Calculated properties

Crystal & Symmetry & Functional & Density of states N(E) averaged over approximately EF ± 0.2 eV [states/eV per atom] \\
\hline
C3Hf3Ti2W & P3m1 & rev-vdW-DF2 & 0.760 \\